Q: What does LAK on r2SCAN geometries give for a Zn atom (bonded to 4 O; 2.97 Å from the defect) at interstitial H (charge +1; as a hydroxyl; nearest metals Zn at 2.5 Å, Zn at 2.6 Å, Zn at 2.6 Å, Zn at 2.7 Å and Zn at 2.9 Å) in a-In-Zn-O (cation ratio In:Zn = 1:2) (remark: such values missed their lab check; a learned potential made the glass)?
A: The ⁶⁷Zn NMR quadrupolar coupling parameter C_Q is 17.1 MHz.

Q: What does RPBE on r2SCAN+rVV10 geometries give for a shorted capacitor of polar (Pca21) Hf0.5Zr0.5O2 (001) between Ti-ended TiN(111) electrodes (8 cation planes thick, ordered alloy, rock-salt TiN strained to fit the film, abrupt single-domain model, polarization counted from cubic fluorite, with Ti in place of all the outermost cations at its top interface, at the bottom electrode) (remark: the same calculation in r2SCAN+rVV10 missed its lab check; sensitive to spin; electrons in the film probably pin an interface's barrier; includes any change in the interface's bonding)?
A: The n-type SBH difference between polarization states (away from minus toward the electrode) is 0.43 eV.